Simulation summary

| Compound | Symmetry | Case | Method | Result |
|---|---|---|---|---|
| Y₂AgZn₄Al₃ | No. 21 | substitutional Co impurity at the Zn site (site 2 of 3), 1 in 12 | BEEF-vdW | average DOS within approximately ±0.4 eV of the Fermi level 0.497 states/eV per atom |
| La2Rh3Zn | R-3m | Cu substituting for Zn, 1 in 4 | PBEsol | average DOS within approximately ±0.4 eV of the Fermi level 0.522 states/eV per atom |
| Y₂HfPt₃Si₄ | No. 115 | neutral Hf self-interstitial, 30-atom cell | r2SCAN+SOC | average DOS within approximately ±0.4 eV of the Fermi level 0.404 states/eV per atom |
| Sc₁₂ZrAl₃ | No. 123 | neutral Al self-interstitial, 32-atom cell | r2SCAN | average DOS within approximately ±0.4 eV of the Fermi level 1.136 states/eV per atom |
| LaZrTaN₃ | No. 11 | - | vdW-DF-cx | average DOS within approximately ±0.4 eV of the Fermi level 0.326 states/eV per atom |
| LaHfRh₂ | No. 123 | neutral antisite La on the Hf sublattice, 32-atom cell | HSE06 | average DOS within approximately ±0.4 eV of the Fermi level 0.626 states/eV per atom |
| Ca₂Rh₄NiB₄ | No. 69 | substitutional Cu impurity at the Rh site (site 1 of 2), 1 in 12 | PBEsol | average DOS within approximately ±0.4 eV of the Fermi level 0.224 states/eV per atom |
| Ni₂PtAuBi₆ | No. 6 | - | PBEsol | average DOS within approximately ±0.4 eV of the Fermi level 0.465 states/eV per atom; highest phonon frequency at q = 0 for the cell used in the calculation 208.4 cm^-1; mixing enthalpy with respect to P21/m NiAuBi₃ and P21/m NiPtBi₃ -2.708 meV per atom |